- HfZrSSe3, neutral Se vacancy (site 1 of 3) in a sheet, 48-atom cell: DFT-r2SCAN work function 4.91 eV